Calculations on an antimony-for-titanium substitution in cubic SrTiO₃ in Pm3̄m (1-in-7 replacement) with GGA-PBEsol (remark: doubtful: two programs disagree under PBEsol) yield a substitution energy E_sub of 6.34 eV.
Calculations on a tellurium-for-arsenic substitution (site 2 of 2) in As1 Ga2 Sb1 in Pmm2 (1-in-6 replacement) with GGA-PBE yield a substitution energy E_sub of 0.42 eV.
With PET-OMat-S (machine-learned potential), we obtain for a substitutional palladium atom in fcc Ag (1-in-27 replacement) a substitution energy E_sub of -0.26 eV.
Calculations on a tellurium-for-antimony substitution (next to 1 Ga and 3 In) in As1 Ga2 In1 Sb2 in P3m1 (1-in-8 replacement) with r²SCAN (remark: doubtful: it includes the strain energy of another functional's geometry) yield a substitution energy E_sub of -0.09 eV.
Calculations on Cd substituting for In in Zn3InGaO6 in R3m (1 in 4) with r²SCAN yield a substitution energy E_sub of 3.09 eV.
Calculations on Pt substituting for Ni in CoNiSi4 in P4/mmm (1 in 4) with PET-OMat-S (machine-learned potential) yield a substitution energy E_sub of -0.01 eV.
With r²SCAN+rVV10, we obtain for a bromine-for-sulfur substitution (next to 3 Mo) in Mo1 S2 Te2 W1 in P3m1 (1-in-8 replacement) (remark: doubtful: it includes the strain energy of another functional's geometry) a substitution energy E_sub of 1.02 eV.
Calculations on a chlorine-for-oxygen substitution (site 4 of 5) in La2 O7 Si2 in P2₁/m (1-in-28 replacement) with MACE-MPA-0 (machine-learned potential) yield a substitution energy E_sub of 3.38 eV.
With GGA-PBEsol, we obtain for a zinc-for-antimony substitution in Li3 S3 Sb1 in R3̄ (1-in-4 replacement) a substitution energy E_sub of 0.22 eV.
Calculations on Ga substituting for Sn in α-SnO in P4/nmm (1 in 16) with r²SCAN (remark: doubtful: it includes the strain energy of another functional's geometry) yield a substitution energy E_sub of 0.44 eV.
Calculations on a bismuth-for-selenium substitution (next to 3 Ta) in Se2 Ta1 Te2 W1 in P3m1 (biaxial ε∥ = +2% on (0001), doping level 1/8) with rev-vdW-DF2 yield a substitution energy E_sub of 2.23 eV.
Calculations on a selenium-for-carbon substitution in C1 N3 Nb4 in Cmm2 (1-in-4 replacement) with DFT-LDA yield a substitution energy E_sub of 1.81 eV.